Computed values

With DFT (PBEsol), we obtain for Mg5ZnO6 (space group Cm) a lattice parameter along the a axis of 10.38 Å, a length of lattice vector b of 3.488 Å and a unit-cell edge length c of 7.363 Å.
With r2SCAN+D3(BJ), we obtain for SnPtS2Se2 (space group P3m1) a lattice parameter along the a axis of 3.681 Å and a unit-cell edge length c of 11.49 Å.
Calculations on WReO6 (space group Pmma) with DFT (PBEsol) yield a lattice parameter along the a axis of 5.333 Å, a length of lattice vector b of 3.773 Å and a unit-cell edge length c of 10.67 Å.
With DFT (PBEsol), we obtain for ordered Cd0.25Zn0.75Te (space group Pm) a lattice parameter along the a axis of 7.164 Å, a length of lattice vector b of 4.345 Å, a unit-cell edge length c of 7.553 Å, a ρ_calc of 5.784 g/cm^3, a ⟨d_NN⟩ of 2.646 Å and an angle between the a and c axes of the conventional cell of 90.03 degrees.